{"compound": "diamond cubic Si", "space_group": "Fd-3m", "system": "As on Si's site next to Sb on Si's site, net spin 1 μB at charge +1 and 0 μB at charge 0", "method": "HSE06", "remark": "it has rearranged away from the named sites; the pair isn't bound at some charges; such energies were too low in their lab check", "vertical optical ionization energy, electron to the conduction band, initial charge state 0 [eV]": 1.01, "vertical emission energy for recombination of a valence band hole with the defect in charge state 0 [eV]": 0.13}
{"compound": "bixbyite In2O3", "space_group": "Ia-3", "system": "N on O's site next to interstitial H, net spin 1 μB at charge +3 and 0 μB at charge +2, in a metastable form at charge +3", "method": "DD-r²SCAN", "remark": "it has rearranged away from the named sites; one charge is never the lowest (negative U); the pair isn't bound at some charges; the host also self-traps holes; such values missed their lab check", "E_abs for hole photoemission to the valence band from q = +3 (vertical) [eV]": 2.53}